Compound	Case	Method	Remark	EB(Ni 2p3/2) − EB(substrate Ni 2p3/2) [eV]
clean (111) surface of nickel	surface Ni atom (bonded to 9 Ni, and to N of the adsorbate; 0.1 Å above the adsorbate-free surface's top heavy atom; one of 4 alike) beside the adsorbed product of the step N2H4 → NH2* + NH2* (N2H4 dissociates at its N-N bond), θ = 1.20 nm⁻²	PBEsol ΔSCF on r2SCAN+rVV10 geometries	the product may have lower forms; about the mean of a spin-split line	0.09
clean (010) face of orthorhombic NiSi (Pnma, shortest axis b)	surface Ni atom (bonded to 4 Si, and to Br and Ti of the adsorbate; 0.3 Å above the adsorbate-free surface's top heavy atom; one of 2 alike) beside reacted TiBr4 (split into Br3Ti (on Ni and Si) and Br (on Si)), θ = 0.89 nm⁻²	PBEsol ΔSCF on r2SCAN+rVV10 geometries	its lab check passed, but had no case like this; the thin slab distorts; the surface is metastable, as it has a lower form; other products may be lower	-0.91